Simulation summary

Na4NiO4 (space group Cmcm) was studied in DFT (r2SCAN), where its energy of formation equals -1.26 eV/atom. Within DFT (r2SCAN), Lu2Ni2Sn (space group Immm) is found to have a shear modulus of 38 GPa and a Young's modulus of 101 GPa. Rb₂TlAlF₆ (space group F4̄3m) was studied in hybrid DFT (HSE06), where its net moment equals 0.00 μB/atom. Cs₃Co₂Fe₃O₁₀ (space group C2) was studied in r2SCAN+U, where its calculated band gap equals 1.70 eV. Within DFT (r2SCAN), CoRuP (space group P4/nmm) is found to have a volume of 11.8 Å³/atom. cobalt oxyhydroxide (space group P2₁/c) (spin polarization neglected) was studied in DFT (r2SCAN), where its density equals 5.60 g/cm³ and its cohesive energy equals 4.42 eV/atom. Experimentally, CoO(OH) (NaHF2 type, R-3m) has a density of 4.92 g/cm³ (X-ray density, X-ray powder diffraction). NaSrCrF₆ (space group P2₁/c) was studied in r2SCAN+U, where its density equals 3.72 g/cm³ and its energy above competing phases equals -1 meV/atom. Within DFT (r2SCAN), CsAsTeO6 (space group P4122) is found to have an energy of formation of -1.37 eV/atom. Within DFT (r2SCAN), beta-MnNi is found to have a density of 7.57 g/cm³, a cohesive energy of 4.23 eV/atom and a states at Fermi level of 0.506 per eV per atom. LaMg₂ZnN₃ (space group P6₃/mmc) was studied in DFT (r2SCAN), where its net moment equals 0.00 μB/atom. Within DFT (r2SCAN), LuHfBO₅ (space group C2/c) is found to have an energy of formation of -3.33 eV/atom. Cs₄ThO₄ (space group I4/mmm) was studied in DFT (r2SCAN), where its net moment equals 0.00 μB/atom. Within DFT (PBE), half-Heusler ScNiBi is found to have a calculated least direct gap of 0.87 eV. CuNiO(SO₄) (space group C2/c) was studied in r2SCANh, where its energy of formation equals -1.30 eV/atom. Within r2SCAN+U, RbFe₂V₂O₈ (space group P1̄) is found to have a largest atomic moment of 3.75 μB, a magnetisation of 0.00 T and a lead of parallel spins over the best other order of -12 meV per magnetic atom. Pd₃CuSn₈ (space group Pm3̄m) was studied in DFT (r2SCAN), where its bulk modulus equals 85 GPa. Heusler ScPd₂Sn (space group Fm3̄m) was studied in DFT (r2SCAN), where its density equals 8.94 g/cm³, its energy above competing phases equals -36 meV/atom, its cohesive energy equals 4.76 eV/atom and its states at Fermi level equals 0.42 per eV per atom. SrBe₂F₆ (space group I4/mcm) was studied in DFT (PBE), where its volume equals 12.8 Å³/atom. calcite-type cadmium carbonate was studied in r2SCAN+rVV10, where its density equals 5.05 g/cm³, its energy above competing phases equals -191 meV/atom and its cohesive energy equals 5.06 eV/atom. Experimentally, it has a density of 5.024 g/cm³ (otavite, X-ray cell). Pb₂LuNbO₆ (space group R3) was studied in r2SCAN+rVV10, where its net moment equals 0.00 μB/atom. Rb₃NaMo₂O₈ (space group P3̄m1) was studied in DFT (r2SCAN), where its energy of formation equals -2.27 eV/atom. Within hybrid DFT (HSE06), FrCuF3 (space group C2/c) is found to have a volume of 20.2 Å³/atom. Within DFT (r2SCAN), Na4Mg(CN2)3 (space group Im-3m) is found to have a volume of 11.7 Å³/atom. TlAuThTe₃ (space group Cmcm) was studied in r2SCAN+rVV10, where its density equals 8.79 g/cm³, its energy above competing phases equals -15 meV/atom and its cohesive energy equals 4.21 eV/atom. Within DFT (PBE), lithium orthoborate (space group R3̄c) (spin polarization neglected) is found to have a density of 2.32 g/cm³ and a cohesive energy of 5.10 eV/atom. Within r2SCAN+U, BeCr₁₂GeO₂₁ (space group P1̄) is found to have a density of 5.12 g/cm³ and an energy above competing phases of 67 meV/atom. Within r2SCAN+U, NiMnTiO₄ (space group Imma) is found to have a volume of 11.1 Å³/atom. LuPtSn (space group P6̄2m) was studied in r2SCAN+rVV10, where its energy of formation equals -1.15 eV/atom. WMo₃O₈ (space group P1) was studied in DFT (r2SCAN), where its density equals 7.55 g/cm³, its energy above competing phases equals -11 meV/atom, its cohesive energy equals 6.08 eV/atom and its states at Fermi level equals 0.17 per eV per atom. Within r2SCAN+rVV10, Rb2V2O5 (space group C2/m) is found to have an energy of formation of -2.53 eV/atom. Within r2SCAN+rVV10, K₄CrP₂Br₂ (space group P2/m) is found to have a net moment of 0.00 μB/atom. Within an optimally tuned hybrid, sodium silicide (space group P4̄3n) is found to have a calculated band gap of 1.40 eV.